Calculated properties

Ga4PAsSb2 (No. 156); PBEsol; GH: 34.25 GPa; VRH Young's modulus: 86.41 GPa; elastic modulus C11: 107.9 GPa; elastic modulus C12: 41.70 GPa; elastic modulus C13: 27.23 GPa; elastic modulus C33: 135.8 GPa
Mo2CSi (No. 166); PET-MAD-S 1.6 (machine-learned potential); GH: 71.71 GPa; VRH Young's modulus: 192.8 GPa; elastic modulus C11: 252.1 GPa; elastic modulus C12: 131.6 GPa; elastic modulus C13: 247.4 GPa; elastic modulus C33: 442.0 GPa
TiSiC2 (No. 186); PET-OMat-S (machine-learned potential); GH: 79.76 GPa; VRH Young's modulus: 208.4 GPa; elastic modulus C11: 328.0 GPa; elastic modulus C12: 107.0 GPa; elastic modulus C13: 121.6 GPa; elastic modulus C33: 264.2 GPa
GeSSe (No. 156); LDA; GH: 21.40 GPa; VRH Young's modulus: 55.70 GPa; elastic modulus C11: 128.6 GPa; elastic modulus C12: 56.66 GPa; elastic modulus C13: 27.32 GPa; elastic modulus C33: 37.34 GPa